Relaxed structures from a DFT study of a Si dangling bond (backed by two Si and one O) near the interface of SiO2 on Si(001) (model 3)

They can include metastable forms and reference structures, such as a clean host or a free molecule. Learned potentials proposed many of the starting structures, and made any amorphous part.

A reaction's end (H8O69Si133), relaxed in r2SCAN:
210
Lattice="10.8886 0 0 0 10.8886 0 0.5359 0.1607 30.0152" pbc="T T T"
O 2.853 8.217 0.143
O 8.36 2.746 0.237
Si 4.437 4.144 0.618
Si 1.685 7.134 0.571
Si 3.974 9.324 0.645
Si 1.351 1.193 0.779
Si 7.284 1.596 0.75
Si 7.487 7.367 0.799
Si 9.167 9.099 0.766
Si 9.434 3.843 0.862
Si 2.835 5.429 1.824
Si 5.69 2.779 2.044
Si 8.309 5.516 2.048
Si 0.115 8.192 1.979
Si 5.61 8.21 1.95
Si 0.088 2.63 2.127
Si 2.846 10.84 2.056
Si 8.317 10.864 2.084
Si 4.243 1.386 3.331
Si 1.514 4.093 3.307
Si 4.233 6.768 3.262
Si 6.967 4.152 3.439
Si 9.735 6.792 3.404
Si 1.462 9.515 3.407
Si 6.865 9.58 3.41
Si 9.66 1.29 3.493
Si 2.872 2.744 4.692
Si 0.186 5.424 4.745
Si 5.55 5.472 4.742
Si 2.869 8.123 4.675
Si 8.297 8.18 4.702
Si 5.549 0.045 4.771
Si 8.311 2.732 4.766
Si 0.149 10.855 4.817
Si 1.517 1.378 6.09
Si 6.934 1.388 6.121
Si 4.212 4.094 6.095
Si 9.696 4.073 6.105
Si 1.535 6.793 6.096
Si 6.941 6.827 6.085
Si 4.191 9.517 6.072
Si 9.641 9.506 6.124
Si 8.309 5.443 7.431
Si 0.142 8.145 7.444
Si 5.572 8.185 7.447
Si 2.85 10.885 7.444
Si 0.152 2.712 7.472
Si 5.576 2.747 7.462
Si 2.87 5.444 7.478
Si 8.295 10.896 7.471
Si 4.21 1.372 8.79
Si 9.663 1.36 8.841
Si 1.51 4.071 8.827
Si 6.955 4.096 8.818
Si 4.231 6.818 8.834
Si 9.675 6.785 8.801
Si 1.483 9.524 8.807
Si 6.918 9.546 8.823
Si 8.293 8.148 10.13
Si 2.879 2.719 10.182
Si 8.297 2.732 10.199
Si 11.028 5.421 10.166
Si 5.605 5.453 10.184
Si 2.848 8.184 10.182
Si 5.55 10.929 10.165
Si 11.025 10.873 10.187
Si 1.522 1.349 11.531
Si 4.251 4.086 11.546
Si 1.505 6.771 11.523
Si 6.968 6.811 11.545
Si 9.628 9.492 11.501
Si 4.194 9.586 11.533
Si 6.882 1.397 11.551
Si 9.68 4.087 11.558
Si 10.961 8.082 12.836
Si 5.583 8.22 12.825
Si 8.217 10.841 12.815
Si 11.061 2.705 12.873
Si 2.91 5.448 12.897
Si 8.325 5.45 12.934
Si 5.569 2.771 12.994
Si 2.853 10.92 12.961
Si 9.597 1.31 14.079
Si 1.429 9.43 14.135
Si 1.565 4.055 14.237
Si 4.28 6.889 14.212
Si 9.667 6.789 14.342
Si 6.89 9.524 14.264
Si 4.207 1.41 14.389
Si 6.971 4.156 14.356
Si 10.885 10.748 15.394
Si 8.379 2.672 15.547
Si 2.81 8.17 15.527
Si 11.103 5.387 15.604
Si 5.765 5.758 15.657
Si 8.267 8.195 15.652
Si 5.584 10.901 15.685
Si 3.051 2.974 15.764
O 1.073 0.886 16.089
Si 10.114 3.64 16.798
Si 7.266 1.147 16.94
Si 4.217 4.631 16.873
Si 1.788 6.561 16.905
Si 3.997 9.63 16.889
Si 9.408 9.758 16.921
Si 0.83 2.001 17.241
O 2.344 2.601 17.257
Si 6.912 7.129 17.257
O 3.013 5.608 17.439
O 8.349 10.906 17.452
H 3.091 10.56 17.62
O 5.011 4.004 18.148
O 6.746 1.988 18.241
H 9.718 4.016 18.168
O 1.071 7.206 18.219
O 9.991 8.994 18.253
Si 5.37 8.529 18.376
O 11.207 1.189 18.545
Si 6.306 3.402 18.893
O 7.552 4.449 18.91
O 9.552 6.432 18.958
Si 10.612 7.67 18.968
Si 7.974 6.018 19.133
O 5.981 9.81 19.23
O 4.755 7.508 19.518
Si 10.909 1.21 20.13
O 5.832 3.127 20.397
O 9.314 1.141 20.468
O 11.03 8.105 20.469
O 4.657 0.785 20.738
O 0.645 2.58 20.683
O 7.697 6.316 20.721
Si 5.636 10.391 20.709
O 0.69 10.753 20.753
O 3.236 2.941 21.009
Si 4.538 7.661 21.123
Si 4.703 2.33 21.227
O 1.574 4.947 21.386
Si 10.924 9.42 21.408
O 7.023 10.866 21.362
O 3.013 7.252 21.465
O 4.89 9.197 21.523
Si 8.58 0.235 21.608
Si 1.764 3.329 21.565
O 9.344 9.697 21.661
O 5.492 6.681 21.973
Si 6.986 6.107 22.169
Si 2.312 6.058 22.302
O 6.951 4.551 22.639
O 5.192 2.497 22.764
O 0.782 9.155 22.808
O 8.726 0.985 23.022
O 1.507 2.822 23.075
O 3.459 5.239 23.101
O 1.324 6.67 23.416
O 7.691 6.965 23.351
Si 6.175 3.486 23.596
H 1.941 3.253 23.819
Si 0.656 8.033 23.961
O 10.008 7.718 24.254
O 7.184 2.558 24.447
Si 8.09 1.218 24.479
Si 3.901 5.129 24.641
O 5.297 4.331 24.663
Si 8.566 7.199 24.693
O 7.219 10.798 24.92
O 2.703 4.27 25.327
O 4.071 6.589 25.299
O 1.357 8.555 25.301
O 9.338 1.479 25.467
O 8.69 5.778 25.482
O 7.954 8.346 25.673
O 5.448 8.847 25.704
H 2.811 10.565 25.816
Si 6.899 9.556 25.92
O 0.777 2.683 26.174
Si 4.568 7.666 26.403
Si 2.15 9.405 26.424
Si 10.165 2.223 26.624
Si 2.03 3.598 26.634
O 9.392 3.611 27.007
Si 8.996 5.193 26.964
O 3.273 8.393 27.052
O 3.154 2.666 27.325
O 5.359 4.168 27.397
O 6.933 10.178 27.425
O 5.442 6.844 27.504
O 1.111 9.928 27.55
O 1.62 4.788 27.643
O 10.225 6.082 27.576
O 5.394 1.454 27.718
O 10.297 1.1 27.803
O 7.657 5.386 27.843
Si 4.616 2.845 27.986
Si 6.069 5.465 28.089
Si 6.177 0.252 28.487
Si 0.573 5.639 28.534
Si 11.035 10.742 28.557
H 11.4 2.643 28.86
H 1.232 2.78 28.933
O 1.42 6.838 29.214
O 9.95 9.719 29.202
O 5.129 10.242 29.341
O 7.255 0.97 29.45
H 7.758 7.278 29.379
O 4.475 3.151 29.57
O 10.796 4.752 29.695
O 5.796 5.391 29.695
O 0.995 0.364 29.835
H 2.692 2.214 29.938

A reaction's end (H8O69Si133), relaxed in r2SCAN:
210
Lattice="10.8886 0 0 0 10.8886 0 0.5359 0.1607 30.0152" pbc="T T T"
O 2.819 8.194 0.128
O 8.321 2.703 0.236
Si 4.413 4.133 0.601
Si 1.664 7.11 0.599
Si 3.942 9.306 0.618
Si 1.28 1.224 0.702
Si 9.13 9.09 0.74
Si 7.253 1.56 0.767
Si 9.435 3.771 0.825
Si 7.454 7.364 0.774
H 3.02 2.389 1.589
H 2.554 2.987 1.56
Si 2.833 5.447 1.853
Si 5.586 8.209 1.942
Si 5.668 2.762 2.043
Si 8.324 5.507 1.974
Si 0.085 8.201 1.962
Si 2.829 10.87 1.991
Si 8.304 10.843 2.093
Si 0.057 2.619 2.159
Si 4.244 1.352 3.344
Si 1.473 4.118 3.333
Si 4.229 6.777 3.274
Si 6.976 4.152 3.395
Si 9.713 6.787 3.38
Si 1.447 9.54 3.364
Si 6.848 9.566 3.412
Si 9.641 1.269 3.508
Si 2.855 2.737 4.681
Si 5.56 5.465 4.724
Si 2.853 8.147 4.657
Si 8.281 8.165 4.694
Si 5.546 0.027 4.787
Si 8.296 2.733 4.756
Si 0.153 5.445 4.759
Si 0.145 10.846 4.818
Si 1.506 1.377 6.09
Si 6.925 1.391 6.12
Si 4.207 4.09 6.074
Si 9.675 4.073 6.106
Si 1.521 6.814 6.086
Si 6.931 6.82 6.085
Si 4.175 9.514 6.078
Si 9.631 9.495 6.115
Si 8.295 5.441 7.436
Si 11.019 8.149 7.447
Si 5.56 8.179 7.445
Si 2.838 10.888 7.447
Si 0.14 2.714 7.468
Si 5.563 2.748 7.457
Si 2.864 5.449 7.456
Si 8.29 10.896 7.462
Si 4.2 1.374 8.79
Si 9.654 1.359 8.837
Si 1.504 4.077 8.814
Si 6.94 4.095 8.818
Si 4.22 6.815 8.831
Si 9.666 6.784 8.8
Si 1.472 9.528 8.809
Si 6.91 9.547 8.815
Si 8.285 8.151 10.127
Si 2.87 2.726 10.177
Si 8.288 2.732 10.196
Si 11.024 5.423 10.162
Si 5.593 5.454 10.185
Si 2.839 8.184 10.179
Si 5.544 10.93 10.161
Si 11.016 10.878 10.189
Si 1.515 1.355 11.529
Si 4.242 4.087 11.546
Si 1.498 6.772 11.522
Si 6.96 6.814 11.541
Si 9.62 9.494 11.5
Si 4.188 9.587 11.529
Si 6.875 1.398 11.55
Si 9.674 4.088 11.553
Si 10.957 8.086 12.836
Si 5.577 8.223 12.823
Si 8.211 10.843 12.815
Si 11.056 2.709 12.872
Si 2.904 5.452 12.899
Si 8.32 5.453 12.929
Si 5.562 2.773 12.993
Si 2.849 10.924 12.957
Si 9.593 1.312 14.077
Si 1.427 9.433 14.134
Si 1.56 4.057 14.238
Si 4.277 6.892 14.212
Si 9.662 6.792 14.34
Si 6.885 9.526 14.264
Si 4.202 1.411 14.389
Si 6.967 4.159 14.353
Si 10.882 10.751 15.392
Si 8.376 2.676 15.544
Si 2.811 8.175 15.529
Si 11.1 5.392 15.603
Si 8.265 8.198 15.65
Si 5.762 5.76 15.659
Si 5.581 10.904 15.685
Si 3.047 2.976 15.767
O 1.068 0.889 16.09
Si 10.11 3.645 16.795
Si 7.264 1.151 16.938
Si 4.216 4.632 16.876
Si 1.789 6.565 16.904
Si 3.999 9.633 16.896
Si 9.405 9.761 16.919
Si 0.823 2.004 17.24
O 2.338 2.603 17.259
Si 6.913 7.133 17.258
O 3.012 5.611 17.439
O 8.347 10.909 17.449
H 3.092 10.564 17.624
O 6.746 1.992 18.239
O 5.009 4.007 18.153
H 9.714 4.018 18.165
O 1.073 7.212 18.216
O 9.99 8.998 18.251
Si 5.379 8.537 18.385
O 11.192 1.196 18.544
Si 6.307 3.406 18.894
O 7.553 4.453 18.907
O 9.556 6.436 18.956
Si 10.614 7.676 18.965
Si 7.979 6.02 19.132
O 5.995 9.816 19.24
O 4.772 7.513 19.527
Si 10.915 1.221 20.132
O 5.842 3.128 20.4
O 9.326 1.161 20.497
O 11.036 8.112 20.465
O 0.665 2.591 20.669
O 7.708 6.315 20.722
Si 5.654 10.396 20.722
O 0.7 10.761 20.747
O 4.669 0.786 20.751
O 3.252 2.949 21.022
Si 4.558 7.664 21.133
Si 4.717 2.332 21.237
O 1.585 4.958 21.387
Si 10.937 9.428 21.404
O 7.038 10.879 21.377
O 3.03 7.262 21.472
O 4.916 9.197 21.536
Si 8.596 0.243 21.631
Si 1.775 3.339 21.564
O 9.358 9.704 21.664
O 5.508 6.676 21.98
Si 7.002 6.099 22.171
Si 2.324 6.068 22.304
O 6.975 4.541 22.637
O 5.214 2.495 22.773
O 0.802 9.164 22.8
O 8.748 0.971 23.057
O 1.506 2.831 23.07
O 3.473 5.242 23.094
O 1.342 6.683 23.424
O 7.71 6.95 23.356
Si 6.199 3.484 23.602
H 1.948 3.257 23.813
Si 0.668 8.049 23.96
O 10.017 7.739 24.244
Si 8.097 1.205 24.509
O 7.208 2.558 24.46
Si 3.911 5.12 24.634
O 5.32 4.344 24.656
Si 8.585 7.202 24.693
O 7.2 10.793 24.923
O 2.718 4.232 25.294
O 4.048 6.575 25.31
O 1.352 8.583 25.305
O 9.328 1.427 25.533
O 8.74 5.794 25.499
O 7.953 8.343 25.666
O 5.438 8.83 25.705
Si 6.889 9.542 25.917
H 2.806 10.583 25.856
O 0.773 2.673 26.174
Si 4.55 7.657 26.408
Si 2.14 9.417 26.444
Si 2.054 3.557 26.604
Si 10.168 2.221 26.654
O 9.37 3.599 26.992
Si 8.999 5.183 26.977
O 3.258 8.39 27.058
O 3.178 2.612 27.269
O 5.359 4.153 27.377
O 6.934 10.154 27.424
O 5.423 6.833 27.507
O 1.67 4.748 27.618
O 1.096 9.935 27.573
O 5.418 1.443 27.718
O 10.231 6.019 27.653
O 7.646 5.387 27.829
O 10.358 1.171 27.884
Si 4.619 2.826 27.964
Si 6.058 5.452 28.077
Si 6.167 0.219 28.485
Si 0.6 5.517 28.551
Si 11.002 10.733 28.581
O 9.883 9.706 29.166
O 1.39 6.72 29.286
O 5.095 10.201 29.301
H 7.704 7.297 29.355
O 7.23 0.905 29.481
O 4.44 3.149 29.537
O 10.9 4.453 29.606
H 2.372 2.232 29.655
O 5.79 5.368 29.683
O 0.896 0.28 29.925

A reaction's end (H8O69Si133), relaxed in r2SCAN:
210
Lattice="10.8886 0 0 0 10.8886 0 0.5359 0.1607 30.0152" pbc="T T T"
O 2.855 8.241 0.134
O 8.347 2.781 0.25
Si 4.433 4.138 0.599
Si 1.69 7.151 0.552
Si 3.977 9.347 0.631
Si 1.326 1.247 0.728
Si 7.284 1.619 0.763
Si 7.473 7.383 0.802
Si 9.161 9.107 0.756
Si 9.4 3.887 0.901
Si 2.834 5.438 1.804
Si 5.68 2.794 2.048
Si 0.11 8.201 1.964
Si 5.598 8.231 1.951
Si 2.836 10.891 2.007
Si 0.073 2.654 2.124
Si 8.272 5.544 2.082
Si 8.319 10.878 2.079
Si 4.231 1.402 3.323
Si 1.508 4.112 3.297
Si 4.222 6.781 3.252
Si 9.728 6.814 3.405
Si 1.457 9.55 3.371
Si 6.862 9.598 3.405
Si 9.653 1.309 3.49
Si 6.94 4.17 3.455
Si 2.862 2.761 4.684
Si 0.18 5.44 4.738
Si 5.527 5.492 4.749
Si 2.857 8.15 4.651
Si 8.291 8.2 4.701
Si 5.539 0.06 4.762
Si 8.299 2.747 4.763
Si 0.145 10.871 4.806
Si 1.509 1.393 6.083
Si 6.922 1.402 6.116
Si 4.195 4.109 6.095
Si 9.688 4.088 6.099
Si 1.526 6.817 6.081
Si 6.932 6.844 6.081
Si 4.182 9.53 6.061
Si 9.636 9.525 6.118
Si 8.3 5.456 7.425
Si 0.133 8.159 7.436
Si 5.562 8.199 7.441
Si 2.842 10.898 7.436
Si 0.142 2.725 7.465
Si 5.565 2.761 7.457
Si 2.855 5.463 7.471
Si 8.286 10.912 7.465
Si 4.202 1.383 8.785
Si 9.655 1.372 8.835
Si 1.499 4.086 8.82
Si 6.946 4.107 8.811
Si 4.222 6.831 8.828
Si 9.667 6.797 8.794
Si 1.476 9.537 8.799
Si 6.91 9.558 8.816
Si 8.284 8.159 10.124
Si 2.869 2.731 10.174
Si 8.288 2.742 10.193
Si 11.018 5.432 10.162
Si 5.596 5.463 10.177
Si 2.839 8.195 10.175
Si 5.543 10.939 10.16
Si 11.016 10.882 10.18
Si 1.514 1.357 11.522
Si 6.878 1.403 11.548
Si 4.244 4.093 11.538
Si 1.497 6.78 11.517
Si 6.96 6.819 11.538
Si 9.621 9.5 11.495
Si 4.186 9.594 11.527
Si 9.671 4.094 11.552
Si 10.953 8.09 12.833
Si 5.574 8.226 12.817
Si 8.213 10.846 12.815
Si 11.051 2.709 12.865
Si 2.902 5.456 12.889
Si 8.316 5.455 12.927
Si 5.561 2.776 12.986
Si 2.844 10.926 12.953
Si 9.596 1.312 14.082
Si 1.421 9.437 14.132
Si 1.556 4.058 14.225
Si 4.273 6.894 14.205
Si 6.965 4.156 14.348
Si 9.659 6.791 14.336
Si 6.884 9.524 14.259
Si 4.201 1.41 14.38
Si 10.878 10.746 15.402
Si 8.372 2.673 15.544
Si 2.802 8.174 15.521
Si 11.095 5.385 15.595
Si 5.758 5.756 15.646
Si 8.255 8.188 15.649
Si 3.045 2.978 15.747
Si 5.576 10.9 15.678
O 1.062 0.867 16.127
Si 10.109 3.639 16.794
Si 7.259 1.142 16.933
Si 4.21 4.631 16.859
Si 1.78 6.56 16.894
Si 3.995 9.627 16.886
Si 9.395 9.747 16.918
O 2.344 2.611 17.242
Si 0.832 2.009 17.252
Si 6.905 7.112 17.253
O 3.006 5.607 17.426
O 8.343 10.902 17.446
H 3.093 10.555 17.625
O 5.002 3.998 18.132
O 6.732 1.977 18.235
H 9.713 4.019 18.163
O 1.058 7.197 18.208
O 9.979 8.985 18.253
Si 5.358 8.502 18.365
O 0.355 1.241 18.593
Si 6.289 3.391 18.884
O 7.541 4.433 18.907
O 9.539 6.418 18.949
Si 10.598 7.655 18.96
Si 7.964 6 19.136
O 5.988 9.764 19.233
O 4.726 7.476 19.493
Si 10.89 1.18 20.16
O 9.285 1.073 20.436
O 5.807 3.117 20.385
O 11.016 8.072 20.466
O 4.665 0.754 20.711
O 7.699 6.285 20.729
Si 5.618 10.343 20.706
O 0.58 2.52 20.834
O 0.674 10.712 20.755
O 3.221 2.878 21.004
Si 4.503 7.619 21.099
Si 4.702 2.291 21.219
O 2.986 7.168 21.434
Si 10.915 9.378 21.414
O 7.003 10.793 21.388
O 1.54 4.855 21.482
O 4.828 9.163 21.498
Si 8.562 0.184 21.597
Si 1.78 3.244 21.635
O 9.336 9.654 21.679
O 5.484 6.668 21.948
Si 6.968 6.087 22.172
Si 2.316 5.997 22.33
O 5.21 2.442 22.748
O 6.916 4.534 22.651
O 0.784 9.117 22.808
O 8.733 0.981 22.984
O 3.492 5.218 23.112
O 1.816 2.727 23.168
O 1.344 6.64 23.44
O 7.669 6.941 23.361
Si 6.157 3.447 23.599
H 1.026 2.691 23.711
Si 0.656 7.997 23.965
O 10.005 7.671 24.228
O 7.199 2.538 24.436
Si 8.129 1.22 24.455
O 5.263 4.241 24.685
Si 3.925 5.137 24.655
Si 8.564 7.168 24.691
O 7.303 10.789 24.936
O 4.23 6.625 25.21
O 1.333 8.53 25.313
O 9.42 1.526 25.379
O 2.705 4.478 25.473
O 8.692 5.745 25.48
O 7.981 8.322 25.683
O 5.49 8.894 25.741
H 2.818 10.52 25.811
Si 6.959 9.558 25.941
O 0.811 2.716 26.143
Si 4.632 7.665 26.378
Si 2.168 9.357 26.423
Si 10.207 2.219 26.597
Si 2.064 3.62 26.661
O 9.407 3.581 27.011
Si 9.022 5.168 26.96
O 3.298 8.334 27.014
O 3.2 2.648 27.273
O 5.409 4.154 27.397
O 7.011 10.188 27.443
O 10.279 6.046 27.531
O 5.488 6.833 27.489
O 1.156 9.872 27.578
O 10.331 1.038 27.714
O 5.43 1.444 27.702
O 1.613 4.66 27.813
O 7.7 5.377 27.862
Si 4.647 2.833 27.966
Si 6.106 5.456 28.087
Si 6.215 0.253 28.486
Si 11.053 10.711 28.535
Si 0.577 5.64 28.567
H 11.083 2.564 29.004
H 0.855 2.89 29
O 1.444 6.86 29.183
O 9.95 9.711 29.187
O 5.161 10.233 29.322
H 7.749 7.28 29.384
O 7.268 0.989 29.46
O 4.483 3.135 29.552
O 5.806 5.385 29.689
O 0.977 0.379 29.816
H 2.58 2.304 29.842
O 10.731 4.886 29.775

A reaction's end (H8O69Si133), relaxed in r2SCAN:
210
Lattice="10.8886 0 0 0 10.8886 0 0.5359 0.1607 30.0152" pbc="T T T"
O 2.8 8.184 0.132
O 8.291 2.691 0.256
Si 1.644 7.095 0.593
Si 3.931 9.292 0.615
Si 1.3 1.19 0.712
Si 4.431 4.105 0.655
Si 9.125 9.09 0.716
Si 7.224 1.55 0.78
Si 9.394 3.784 0.808
Si 7.451 7.356 0.762
Si 2.854 5.436 1.866
Si 5.584 8.204 1.933
Si 8.309 5.508 1.99
Si 0.078 8.201 1.954
Si 2.839 10.873 1.993
Si 0.082 2.639 2.098
Si 5.68 2.761 2.083
Si 8.302 10.834 2.079
Si 4.22 1.375 3.336
Si 1.502 4.092 3.304
Si 4.235 6.779 3.28
Si 6.979 4.16 3.423
Si 9.713 6.787 3.376
Si 1.448 9.54 3.357
Si 6.845 9.564 3.402
Si 9.658 1.285 3.463
Si 2.852 2.737 4.69
Si 8.315 2.732 4.746
Si 0.17 5.429 4.728
Si 5.559 5.472 4.737
Si 2.854 8.149 4.653
Si 8.279 8.166 4.689
Si 5.537 0.036 4.764
Si 0.142 10.857 4.796
Si 1.502 1.373 6.088
Si 6.93 1.389 6.1
Si 4.207 4.091 6.078
Si 9.69 4.073 6.095
Si 1.524 6.805 6.07
Si 6.936 6.824 6.089
Si 4.179 9.519 6.069
Si 9.632 9.502 6.1
Si 5.572 2.745 7.447
Si 8.306 5.439 7.427
Si 0.133 8.147 7.428
Si 5.562 8.184 7.441
Si 2.841 10.887 7.441
Si 0.143 2.714 7.466
Si 2.863 5.45 7.454
Si 8.289 10.896 7.451
Si 4.207 1.374 8.781
Si 9.654 1.358 8.829
Si 1.508 4.077 8.811
Si 6.948 4.093 8.809
Si 4.222 6.817 8.824
Si 9.672 6.786 8.79
Si 1.474 9.523 8.797
Si 6.913 9.549 8.81
Si 8.29 8.15 10.118
Si 2.877 2.724 10.17
Si 8.29 2.729 10.191
Si 11.027 5.424 10.157
Si 5.598 5.452 10.174
Si 2.84 8.183 10.173
Si 5.548 10.93 10.156
Si 11.018 10.873 10.177
Si 1.519 1.351 11.517
Si 6.879 1.396 11.547
Si 4.247 4.087 11.538
Si 9.677 4.086 11.545
Si 1.5 6.771 11.518
Si 6.964 6.812 11.532
Si 9.625 9.492 11.493
Si 4.19 9.585 11.522
Si 10.959 8.085 12.833
Si 5.581 8.22 12.814
Si 8.218 10.841 12.81
Si 11.06 2.706 12.861
Si 2.908 5.45 12.891
Si 8.322 5.451 12.921
Si 2.85 10.922 12.949
Si 5.565 2.772 12.987
Si 9.603 1.31 14.073
Si 1.43 9.434 14.131
Si 1.563 4.053 14.229
Si 4.281 6.89 14.204
Si 6.971 4.156 14.346
Si 9.662 6.788 14.334
Si 6.889 9.522 14.255
Si 4.203 1.409 14.381
Si 10.883 10.745 15.396
Si 8.381 2.673 15.535
Si 2.817 8.176 15.522
Si 11.102 5.386 15.595
Si 8.258 8.189 15.645
Si 5.762 5.756 15.65
Si 5.585 10.902 15.674
Si 3.046 2.971 15.758
O 1.062 0.868 16.126
Si 10.113 3.64 16.791
Si 7.268 1.147 16.927
Si 4.216 4.627 16.867
Si 1.792 6.562 16.89
Si 4.004 9.637 16.888
Si 9.4 9.75 16.912
Si 0.826 2.004 17.256
O 2.34 2.604 17.252
Si 6.902 7.129 17.253
O 3.012 5.605 17.427
O 8.348 10.904 17.443
H 3.095 10.571 17.611
O 5.008 4.003 18.145
O 6.747 1.99 18.225
H 9.709 4.017 18.157
O 1.074 7.209 18.201
O 9.989 8.992 18.246
Si 5.366 8.53 18.383
O 11.213 1.232 18.587
Si 6.305 3.399 18.885
O 7.549 4.449 18.904
O 9.555 6.423 18.925
Si 10.612 7.663 18.95
Si 7.978 6.017 19.117
O 5.994 9.788 19.261
O 4.721 7.504 19.502
Si 10.903 1.192 20.167
O 5.842 3.113 20.389
O 9.307 1.105 20.5
O 11.03 8.078 20.456
O 7.721 6.327 20.706
Si 5.641 10.357 20.745
O 4.684 0.766 20.774
O 0.626 2.542 20.79
O 0.689 10.721 20.754
O 3.256 2.913 21.007
Si 4.515 7.628 21.111
Si 4.731 2.317 21.244
Si 10.933 9.382 21.408
O 7.027 10.812 21.423
O 1.548 4.865 21.528
O 2.999 7.183 21.457
O 4.86 9.164 21.529
Si 8.589 0.189 21.644
Si 1.806 3.253 21.633
O 9.354 9.653 21.677
O 5.5 6.654 21.932
Si 6.999 6.111 22.148
Si 2.336 6.011 22.362
O 6.998 4.554 22.618
O 5.24 2.507 22.77
O 0.801 9.114 22.8
O 8.777 0.932 23.063
O 1.833 2.669 23.139
O 3.53 5.233 23.116
O 7.679 6.986 23.334
O 1.379 6.658 23.487
Si 6.228 3.497 23.592
H 1.085 2.721 23.736
Si 0.663 8.018 23.979
O 10.012 7.684 24.234
O 7.255 2.569 24.427
Si 8.107 1.2 24.503
O 5.382 4.35 24.674
Si 3.962 5.113 24.657
Si 8.554 7.21 24.677
O 7.186 10.81 24.923
O 4.11 6.591 25.292
O 1.304 8.595 25.327
O 2.804 4.267 25.38
O 9.335 1.424 25.535
O 8.652 5.795 25.477
O 7.957 8.373 25.65
O 5.439 8.847 25.745
H 2.807 10.568 25.843
Si 6.888 9.563 25.926
O 0.767 2.685 26.073
Si 4.552 7.658 26.42
Si 2.131 9.415 26.447
Si 10.179 2.245 26.637
Si 2.017 3.596 26.591
O 9.392 3.633 26.958
Si 8.943 5.201 26.957
O 3.24 8.375 27.051
O 3.057 2.663 27.409
O 5.255 4.145 27.434
O 6.936 10.198 27.425
O 1.487 4.8 27.515
O 5.396 6.828 27.542
O 10.123 6.119 27.624
O 1.111 9.958 27.587
O 5.318 1.428 27.724
O 7.584 5.326 27.814
O 10.406 1.218 27.882
Si 4.539 2.813 28.037
Si 6.007 5.431 28.101
Si 6.122 0.23 28.482
Si 11.377 5.576 28.509
Si 11.006 10.755 28.583
O 9.868 9.734 29.145
O 1.339 6.72 29.283
H 7.697 7.263 29.348
O 5.08 10.171 29.287
O 7.163 0.942 29.485
O 10.716 4.521 29.528
H 2.447 2.105 29.638
O 4.47 3.073 29.639
H 2.17 3.904 29.725
O 5.771 5.348 29.711
O 0.875 0.265 29.955
H 2.373 4.563 29.996
